DFT results

Q: What does DFT-r2SCAN give for Ta3VN4 in P-6m2, hexagonal?
A: The atomic volume is 10 Å3/atom.

Q: What does vdW-DF-cx give for Y3O3SeCl in R-3m, rhombohedral?
A: The atomic volume is 18 Å3/atom.